First-principles data

compound, space group, case, functional, remark, result
AgHg2AlTe4, I-42m, "Te vacancy, in the growth that favours it most", r²SCAN+rVV10 with HSE06 band edges, -, formation energy at the VBM for charge state +2 1.02 eV; formation energy at the VBM for charge state 0 1.39 eV
δ-hafnium(III) nitride, -, dilute barium atom occupying a hafnium lattice site, r2SCAN, with a chemical potential of -1.16 eV for the replaced atom, solution enthalpy referenced to the pure solute element 3.99 eV
SnVSbO6(110) surface, P42nm, "terminated by 3 O, with Sn2V2Sb2O6 beneath, from the bulk band edges", r²SCAN+U, -, E_vac − E_CBM 4.90 eV
α-quartz silicon(IV) oxide, -, complex of a sulfur atom occupying an oxygen lattice site and potassium at an interstitial site, HSE06, the host may rearrange around S_O–K_i(-1); the host may rearrange around K_i(-1), association energy for EF at the CBM (isolated defects minus complex) 0.67 eV
HfO2, -, "Mg migration by the vacancy mechanism, monoclinic, on Hf's site, paired with a vacancy of Hf, charge -6", HSE06, "The guest and the vacancy have formal charges of one sign, so they may repel, and be kept together only by the definition; this method missed its lab check", migration energy barrier in the [0 0 1] direction 2.13 eV
Sr6CaZr(BO3)6, R-3, lithium atom occupying a calcium lattice site, DD-RSH-CAM, -, (+2/+1) level relative to the valence band maximum 0.87 eV; (+2/+1) level's depth below the conduction band minimum 7.41 eV; (+1/-1) level relative to the valence band maximum 2.54 eV; (+1/-1) level's depth below the conduction band minimum 5.74 eV
Y3Zn3Al2(100) surface, Cmcm, "Y3Zn3Al2-terminated, with Y3Zn3Al2 beneath", r2SCAN, -, direction-averaged surface stress (tensile positive) 1.3 N/m
CuCr2O6, P-1, -, r2SCAN, -, magnetic moment 0.11 μB per atom
thortveitite-type dimanganese diphosphate(110) surface, -, "terminated by 2 O, with Mn beneath", r²SCAN+U, -, calculated band gap at the surface 3.91 eV
Ag5(PO4)Se, P4/nmm, "(101) surface, ending in 2 O over O, from the bulk band edges", r2SCAN, -, ionization potential (IP) 5.64 eV
SrCa2Se3, P-3m1, interstitial Se, r²SCAN+rVV10 with HSE06 band edges, -, zero-phonon line (ZPL) for electron capture at q = +1 2.61 eV; reorganization energy for electron capture by the q = +1 defect 0.47 eV; avg. phonon energy (e⁻ capture at q = +1) 21 meV; lower bound on the HR factor for electron capture at charge +1 22.1; classical electron capture barrier for charge state +1 2.44 eV; peak emission energy Eem for electron capture at charge +1 (if radiative) 2.14 eV
InAsS3, Pnma, arsenic-on-indium antisite defect, r²SCAN+rVV10 with HSE06 band edges, further charges may be stable, (+2/+1) level relative to the valence band maximum 0.25 eV; (+2/+1) level's depth below the conduction band minimum 1.41 eV; (+1/0) level relative to the valence band maximum 0.56 eV; (+1/0) level's depth below the conduction band minimum 1.10 eV